Computed values

Q: What does HSE06 on r2SCAN geometries give for a metal with a share of the trapped electrons at an O vacancy holding one H (charge -1; with two electrons trapped on metals) in amorphous InGaZnO4 (cooled at 3 K/ps) (remark: such values missed their lab check, which had only other elements; a learned potential made the glass; some sites may ionize in a larger cell; some sites include a lasting rearrangement of the glass; most sites are probably less stable than at charge +1)?
A: The average magnitude of C_Q = e²qQ/h for ¹¹⁵In over the 4 sites with In–O coordination number 5 is 200 MHz.

Q: What does RPBE ΔSCF on r2SCAN+rVV10 geometries give for a Zr atom (in C9H17N2Zr; bonded to 2 N and 5 C, and to 2 O of the surface) of reacted ZrCp(NMe2)3 (split into C9H17N2Zr (on Mo and O) and C2H6N (on Mo)) on Mo(110), with half a layer of O in threefold hollows (2×1) (coverage 0.89 per nm²) (remark: not checked against measurements; other products may be lower; less sure for a transition metal in a compound)?
A: The core-level Zr 3d5/2 binding-energy shift (relative to Zr bonded to 3 N and 5 C in gaseous ZrCp(NMe2)3, after adding the adsorbate-free surface's work function) is 0.40 eV.

Q: What does PBEsol ΔSCF on r2SCAN+rVV10 geometries give for a Cl atom (bonded to Ta; Cl-Ta 2.35 Å; one of 4 alike) of intact adsorbed TaCl5 on hydroxylated α-cristobalite SiO$_{2}$(101) (single silanols, 4.9 OH/nm²) (coverage 0.61 per nm²) (remark: its lab check passed, but had no case like this)?
A: The Cl 2p3/2 BE (vs. E$_{vac}$ of the adsorbate-free surface, one-point calibration to experiment) is 204.73 eV.

Task: estimate the DFT-HSE06 result for K on Ga's site in wurtzite GaN (P63mc) (in its lowest form at each charge) (remark: the spin is unsure; not checked against measurements).
Answer: acceptor ionization energy (0/1-) 1.19 eV, pressure coefficient of the (0/-1) charge transition level with respect to the valence band edge -1 meV/GPa and ∂(E$_{CBM}$ − ε(0/-1))/∂P 39 meV/GPa

Task: estimate the r2SCAN+rVV10 result for Ti(OiPr)4 adsorbed on Ru(0001), with a full layer of H in fcc hollows (coverage 0.63 per nm², intact).
Answer: deformation energy of the surface 0.01 eV, adsorbate distortion energy 0.05 eV, interaction term of the adsorption energy, with adsorbate and surface in their deformed geometries -1.26 eV and non-local dispersion part of the adsorption energy -0.97 eV

Task: estimate the ωB97M-V/SMD//B3LYP-D4 with no outer waters and a literature proton hydration energy result for the aqueous half-reaction [MoO2F2(OH)]⁻ + H2O + e⁻ ⇌ [MoOF2(OH)3]²⁻ (remark: this method missed its lab check; the method's mean absolute error on like measurements is 0.49 V).
Answer: standard reduction potential E° versus the standard hydrogen electrode -0.47 V

Task: estimate the DFT-HSE06 result for the B$_{i}$ defect in diamond cubic Si (net spin 1 μB at charge 0 and 0 μB at charge -1) (remark: one charge is never the lowest (negative U); such values missed their lab check).
Answer: FWHM at 0 K of the luminescence from hole capture by a centre of charge -1 0.16 eV

Task: estimate the HSE06 ΔSCF on r2SCAN+rVV10 geometries result for a surface O atom (bonded to 3 Hf, and to Hf of the adsorbate; 1.1 Å below the adsorbate-free surface's top heavy atom) beside the adsorbed product of the step O-HfBr3* + H2O → O-HfBr2(OH)* + HBr (earlier: HfBr4 binds at O-H and loses Br as HBr) on hydroxylated monoclinic HfO2(-111), with 2.3 terminal OH and 2.3 bridging OH per nm² (coverage 0.76 per nm²) (remark: its lab check passed, but had no case like this; the product may have lower forms).
Answer: O 1s BE (vs. E$_{vac}$ of the adsorbate-free surface, one-point calibration to experiment) 535.53 eV and ΔBE(O 1s) vs. the substrate peak 0.34 eV

Q: What does RPBE on r2SCAN geometries give for substitutional Al on the Ru site in amorphous Ru$_{50}$Zr$_{50}$ (mean over sites) (remark: the same calculation in r2SCAN missed its lab check; a learned potential made the glass; some hops differ from the host atom's; sites were chosen for an easy hop of the host's atom)?
A: The E$_{a}$(vacancy hop) − E$_{a}$(Ru self-hop), from barrier difference minus vacancy binding is 0.46 eV.

Q: What does LAK on r2SCAN geometries give for SiGe (F-43m) with Ga on 0.926% of the Si sites (2.2×10²⁰ cm⁻³) (ordered alloy, periodic array of neutral dopants, at the undoped r2SCAN lattice, no spin-orbit coupling) (remark: the same calculation in HSE06 missed its lab check)?
A: The theoretical carrier-induced bandgap shift at matched hole density (undoped host, uniform neutralising background) is 0.004 eV, the hole optical mass in the jellium-doped pure host at equal carrier density is 0.305 m₀ and the unscreened intraband plasma energy ħω_p of the undoped host cell charged with an equal number of holes in jellium is 0.991 eV.

Task: estimate the DFT-r2SCAN result for Rh on Si's site in beta-Si3N4 (P63/m) (charge +1, atom: Rh with 4 N at 1.82 to 1.94 Å, part of the defect).
Answer: ground-state Bader charge of Rh 1.25 e

Task: estimate the r2SCAN+rVV10 result for the reaction O-H* + O-Zr(C5H5)(NMe2)2* → (O)2Zr(C5H5)(NMe2)* + HNMe2 (later ligand exchange; following O-H* + ZrCp(NMe2)3 → O-Zr(C5H5)(NMe2)2* + HNMe2; the grafted Zr is bonded to one O and two OH of the surface) on hydroxylated α-Al$_{2}$O$_{3}$ substrate, (0001) face, bridging OH site density 15.3 nm⁻² (1.37 nm² cell) (remark: not checked against measurements).
Answer: reaction energy with products at infinite separation 0.27 eV, energy change of reaction to the separated products at the most favorable site identified 0.01 eV, energy change of reaction up to the adsorbed products -0.31 eV and desorption energy of the gas-phase product 0.57 eV

Task: estimate the LAK on r2SCAN geometries result for an O atom (bonded to 3 In and 1 Ga; 3.98 Å from the defect) at interstitial H (charge -1; as a hydroxyl; nearest metals Ga at 2.4 Å, In at 2.6 Å, In at 2.7 Å, Zn at 3.3 Å and In at 3.6 Å) in amorphous In-Ga-Zn-O (In:Ga:Zn = 3:1:2) (remark: such values missed their lab check; a learned potential made the glass; it may ionize in a larger cell; metals trap two of the electrons, and in HSE06 such forms are almost never as stable as charge +1).
Answer: C_Q(¹⁷O) 2.53 MHz

Task: estimate the LAK on r2SCAN geometries result for an O atom (bonded to 1 Ga and 3 Zn at 1.90 to 2.13 Å) in amorphous In-Ga-Zn oxide (In:Ga:Zn = 2:1:2) (defect-free, quenched sample 3) (remark: such values missed their lab check; a learned potential made the glass).
Answer: C_Q(¹⁷O) 1.89 MHz

Task: estimate the ωB97M-V//ωB97X-D3(BJ) result for the gas-phase oxidative addition Co(CO)3 + SiH4 → CoH(SiH3)(CO)3 (remark: this method missed its lab check on transition metals' reaction enthalpies; the bond is only partly broken in the product).
Answer: reaction enthalpy ΔH$_{r}$ (298 K) -47.8 kJ/mol, Gibbs free energy of reaction at 100 °C and 1 bar -1.3 kJ/mol, Gibbs free energy of reaction at 200 °C and 1 bar 11.5 kJ/mol, Gibbs free energy of reaction at 300 °C and 1 bar 24.2 kJ/mol and Gibbs free energy of reaction at 400 °C and 1 bar 36.7 kJ/mol

Q: What does transition-state theory on ωB97M-V//r2SCAN+rVV10 give for the reaction [C4H9O3P]H* + HfCl4 → [C4H9O3P]HfCl3* + HCl at a full inhibitor layer of butylphosphonic acid (bound by BuPO3H2 + OH* → PC4H10O3* + H2O; 3.4 per nm²) on amorphous MoO$_{3}$ with 4.1 OH/nm² (model of the native oxide on Mo) (1.46 nm² cell, gas at 10 Pa) (remark: not checked against measurements; a chelated product may be lower; a structure isn't fully relaxed; from a constrained structure, not a true saddle; one patch of a glass that a learned potential made; with estimated vibrations)?
A: The log10 of the net rate per site in s⁻¹ at 150 °C, for this reaction in the absence of competing ones is 4.2, the log10 of the net rate per site in s⁻¹ at 250 °C, for this reaction in the absence of competing ones is 4.1 and the log10 of the net rate per site in s⁻¹ at 350 °C, for this reaction in the absence of competing ones is 4.1.

Task: estimate the PBE0-D3(BJ)//ωB97X-D3(BJ) result for the gas-phase dissociation MoCp2(OH)2 → MoCp2(OH) + OH (remark: not checked against measurements).
Answer: bond cleavage energy at 0 K 2.87 eV

Q: What does DD-RSH-CAM give for Ba on Si's site in 4H-SiC (P63mc) (on the 2a site with 4 C neighbours at a mean 1.88 Å)?
A: The (1-/2-) level relative to the valence band maximum is 2.08 eV and the (1-/2-) level's depth below the conduction band minimum is 1.26 eV.

Task: estimate the LAK on r2SCAN geometries result for a Zn atom (with a share of the trapped electrons; neighbours O at 2.00, 2.03 and 2.10 Å; nearest metal Zn at 2.52 Å; 2.41 Å from the defect) at interstitial H (charge -1; as a hydroxyl; nearest metals Zn at 2.2 Å, Zn at 2.4 Å, Zn at 2.4 Å, Zn at 2.4 Å and Zn at 2.4 Å) in amorphous InZnO_x (In/Zn = 1/3) (remark: such values missed their lab check; a learned potential made the glass; it may ionize in a larger cell; metals trap two of the electrons, and in HSE06 such forms are almost never as stable as charge +1).
Answer: C_Q (e²qQ/h) of ⁶⁷Zn -15.2 MHz and η (EFG) 0.83

Task: estimate the ωB97M-V//PBE0-D3(BJ) result for the gas-phase reaction LaCp2(nPr) → LaCp2 + nPr (remark: not checked against measurements).
Answer: reaction enthalpy for bond cleavage at 298 K 270.8 kJ/mol, Gibbs energy change on reaction at 298 K and 1 bar 220 kJ/mol, Gibbs energy change on reaction at 500 K and 1 bar 183 kJ/mol and Gibbs energy change on reaction at 700 K and 1 bar 146 kJ/mol

Task: estimate the RPBE//rev-vdW-DF2 result for the reaction Co(iPr-dad)2* → Co(CH3CH(CH3)NCHCNCH(CH3)CH3)(iPr-dad)* + H* on Si-terminated CoSi2(111) (iPr-dad: 1,4-diisopropyl-1,4-diazabutadiene).
Answer: transition-state level on the energy profile, with the gas-phase reactant as zero 1.35 eV

Task: estimate the DFT-r2SCAN result for Mo_Au at the ISF on the (111) plane in Au (Fm$\bar{3}$m).
Answer: local magnetic moment on Mo in the site adjacent to the fault plane 2.53 μB and magnetic moment of Mo far from the fault 2.42 μB

Task: estimate the scalar-relativistic ωB97M-V result for the isolated neutral Si–W diatomic system (lowest electronic state found, relative to the separate atoms) (remark: not checked against measurements).
Answer: interaction energy at a separation of 0.6 Å 803.1 eV, interaction energy at a separation of 0.7 Å 472.5 eV and interaction energy at a separation of 0.8 Å 293.3 eV

Task: estimate the harmonic transition-state theory on r2SCAN+rVV10//rev-vdW-DF2 result for the reaction Ir(EtCp)(CO)2* → Ir(EtCp)(CO)* + CO* on Ir(111) (remark: the same calculation in rev-vdW-DF2 missed its lab check on barriers).
Answer: 200 °C forward rate constant, log10(k/s⁻¹) 10.7, 300 °C forward rate constant, log10(k/s⁻¹) 11.1, 400 °C forward rate constant, log10(k/s⁻¹) 11.4, log10 of the reverse reaction rate per site in s⁻¹ at unit coverages and 300 °C 4.9 and common logarithm of the reaction probability per molecule striking the surface from the gas at 300 °C 0.0